First-principles data

According to DFT-r2SCAN, Ta5VIr2 [P-4m2] has a ⟨q_Bader⟩(Ta) of 0.77 e, a ⟨q_Bader⟩(V) of 0.84 e and a ⟨q_Bader⟩(Ir) of -2.35 e. According to DFT-r2SCAN, wurtzite LiBr has a ⟨q_Bader⟩(Li) of 0.90 e and a ⟨q_Bader⟩(Br) of -0.90 e. At the DFT-r2SCAN level, V2AuGa [P4/mmm, no. 123] shows a ⟨q_Bader⟩(V) of 0.82 e, a ⟨q_Bader⟩(Au) of -1.50 e and a ⟨q_Bader⟩(Ga) of -0.15 e. At the DFT-r2SCAN level, BiTiRuO6 [P312] shows a ⟨q_Bader⟩(Bi) of 2.13 e, a ⟨q_Bader⟩(Ti) of 2.34 e, a ⟨q_Bader⟩(Ru) of 2.13 e and a ⟨q_Bader⟩(O) of -1.10 e. At the DFT-r2SCAN level, Ir8Pd [I4/mmm, no. 139] shows a ⟨q_Bader⟩(Ir) of 0.00 e and a ⟨q_Bader⟩(Pd) of 0.02 e. According to r²SCAN+U, KCoP3O9 [P-6c2, no. 188] has a ⟨q_Bader⟩(K) of 0.90 e, a ⟨q_Bader⟩(Co) of 1.55 e, a ⟨q_Bader⟩(P) of 3.88 e and a ⟨q_Bader⟩(O) of -1.56 e. At the DFT-r2SCAN level, Ti5Si2Bi2 [Cmce, no. 64] shows a ⟨q_Bader⟩(Ti) of 1.18 e, a ⟨q_Bader⟩(Si) of -1.73 e and a ⟨q_Bader⟩(Bi) of -1.21 e. At the r²SCAN+rVV10 level, NpSbSe4 [C2/m] shows a ⟨q_Bader⟩(Np) of 1.87 e, a ⟨q_Bader⟩(Sb) of 1.10 e and a ⟨q_Bader⟩(Se) of -0.74 e. According to DFT-r2SCAN, K3B3O4(OH)4·2H2O [Cmc2_1, no. 36] has a ⟨q_Bader⟩(K) of 0.88 e, a ⟨q_Bader⟩(H) of 0.61 e, a ⟨q_Bader⟩(B) of 2.42 e and a ⟨q_Bader⟩(O) of -1.48 e. According to r²SCAN+rVV10, C14H12ClNO2 [P-1] has a ⟨q_Bader⟩(C) of 0.19 e, a ⟨q_Bader⟩(H) of 0.11 e, a ⟨q_Bader⟩(O) of -1.20 e, a ⟨q_Bader⟩(N) of -1.32 e and a ⟨q_Bader⟩(Cl) of -0.26 e. According to DFT-r2SCAN, SrNiPtAl5 [Imm2] has a ⟨q_Bader⟩(Sr) of 1.36 e, a ⟨q_Bader⟩(Ni) of -3.54 e, a ⟨q_Bader⟩(Pt) of -4.21 e and a ⟨q_Bader⟩(Al) of 1.28 e. At the DFT-r2SCAN level, Gd(SO4)Cl [P21/c] shows a ⟨q_Bader⟩(Gd) of 2.29 e, a ⟨q_Bader⟩(S) of 4.13 e, a ⟨q_Bader⟩(Cl) of -0.73 e and a ⟨q_Bader⟩(O) of -1.43 e. At the DFT-r2SCAN level, Ca2IrPt3Ga4 [P-4m2, no. 115] shows a ⟨q_Bader⟩(Ca) of 1.47 e, a ⟨q_Bader⟩(Ir) of -0.96 e, a ⟨q_Bader⟩(Pt) of -1.34 e and a ⟨q_Bader⟩(Ga) of 0.51 e. According to DFT-r2SCAN, Ca3Ni4Ge4 [Immm, no. 71] has a ⟨q_Bader⟩(Ca) of 1.41 e, a ⟨q_Bader⟩(Ni) of -0.46 e and a ⟨q_Bader⟩(Ge) of -0.59 e. At the DFT-r2SCAN level, Y4AgAl12 [Im-3m] shows a ⟨q_Bader⟩(Y) of 1.39 e, a ⟨q_Bader⟩(Ag) of -2.06 e and a ⟨q_Bader⟩(Al) of -0.29 e. According to r²SCAN+U, MgFeO3 [R-3] has a ⟨q_Bader⟩(Mg) of 1.76 e, a ⟨q_Bader⟩(Fe) of 1.97 e and a ⟨q_Bader⟩(O) of -1.24 e. At the r²SCAN+rVV10 level, NbP2NCl12 [C2/c, no. 15] shows a ⟨q_Bader⟩(Nb) of 2.47 e, a ⟨q_Bader⟩(P) of 3.21 e, a ⟨q_Bader⟩(N) of -2.12 e and a ⟨q_Bader⟩(Cl) of -0.56 e. According to DFT-r2SCAN, Sc4CS [C2/m, no. 12] has a ⟨q_Bader⟩(Sc) of 1.12 e, a ⟨q_Bader⟩(C) of -2.43 e and a ⟨q_Bader⟩(S) of -1.77 e. At the DFT-r2SCAN level, MgNiZn [I4mm, no. 107] shows a ⟨q_Bader⟩(Mg) of 1.55 e, a ⟨q_Bader⟩(Ni) of -1.11 e and a ⟨q_Bader⟩(Zn) of -0.45 e. At the DFT-r2SCAN level, Na3CrNp2N6 [C2/m, no. 12] shows a ⟨q_Bader⟩(Na) of 0.84 e, a ⟨q_Bader⟩(Cr) of 1.59 e, a ⟨q_Bader⟩(Np) of 2.30 e and a ⟨q_Bader⟩(N) of -1.46 e. At the DFT-r2SCAN level, CePa8 [I4/mmm, no. 139] shows a ⟨q_Bader⟩(Ce) of 0.40 e and a ⟨q_Bader⟩(Pa) of -0.05 e. At the DFT-r2SCAN level, Nb2C [Pnma, no. 62] shows a ⟨q_Bader⟩(Nb) of 0.96 e and a ⟨q_Bader⟩(C) of -1.92 e. At the DFT-r2SCAN level, PbPdO2 [Imma, no. 74] shows a ⟨q_Bader⟩(Pb) of 1.26 e, a ⟨q_Bader⟩(Pd) of 0.83 e and a ⟨q_Bader⟩(O) of -1.05 e. At the r²SCAN+rVV10 level, FrTl3Cl4 [Cmmm] shows a ⟨q_Bader⟩(Fr) of 0.86 e, a ⟨q_Bader⟩(Tl) of 0.73 e and a ⟨q_Bader⟩(Cl) of -0.76 e. At the r²SCAN+rVV10 level, Y2TeSeS [C2/m, no. 12] shows a ⟨q_Bader⟩(Y) of 1.96 e, a ⟨q_Bader⟩(Te) of -1.29 e, a ⟨q_Bader⟩(Se) of -1.27 e and a ⟨q_Bader⟩(S) of -1.36 e. At the r²SCAN+rVV10 level, Cs2KMg2I7 [I4/mmm] shows a ⟨q_Bader⟩(Cs) of 0.83 e, a ⟨q_Bader⟩(K) of 0.89 e, a ⟨q_Bader⟩(Mg) of 1.68 e and a ⟨q_Bader⟩(I) of -0.85 e. At the DFT-r2SCAN level, Mg2MnIr5B2 [P4/mbm, no. 127] shows a ⟨q_Bader⟩(Mg) of 1.66 e, a ⟨q_Bader⟩(Mn) of 0.87 e, a ⟨q_Bader⟩(Ir) of -0.89 e and a ⟨q_Bader⟩(B) of 0.14 e. According to r²SCAN+U, MgCoP4O12 [C2/c, no. 15] has a ⟨q_Bader⟩(Mg) of 1.80 e, a ⟨q_Bader⟩(Co) of 1.51 e, a ⟨q_Bader⟩(P) of 3.89 e and a ⟨q_Bader⟩(O) of -1.57 e. At the DFT-r2SCAN level, HfMnNi6 [P6_3/mmc, no. 194] shows a ⟨q_Bader⟩(Hf) of 1.57 e, a ⟨q_Bader⟩(Mn) of 0.75 e and a ⟨q_Bader⟩(Ni) of -0.39 e. According to r²SCAN+rVV10, Sr2YAgSe4 [P2/m, no. 10] has a ⟨q_Bader⟩(Ag) of 0.41 e, a ⟨q_Bader⟩(Sr) of 1.49 e, a ⟨q_Bader⟩(Y) of 1.98 e and a ⟨q_Bader⟩(Se) of -1.34 e. At the r²SCAN+rVV10 level, AsS2 [P21] shows a ⟨q_Bader⟩(As) of 0.88 e and a ⟨q_Bader⟩(S) of -0.44 e. At the DFT-r2SCAN level, La3CoRu [P2_1/m, no. 11] shows a ⟨q_Bader⟩(La) of 0.95 e, a ⟨q_Bader⟩(Co) of -0.97 e and a ⟨q_Bader⟩(Ru) of -1.89 e.